| Compound | Space group | System | Functional | Remark | Theoretical widest band gap in the vicinity of the Fermi level [eV] | net μ_spin per cell [μ_B] | Maximum site-projected spin moment [μ_B] |
|---|---|---|---|---|---|---|---|
| ordered ZnS0.5Se0.5 | Pm, monoclinic | antimony on the sulfur site (site 1 of 3), 1 in 6 | PBE0 | doubtful | 1.043 | 0.500 | 0.213 |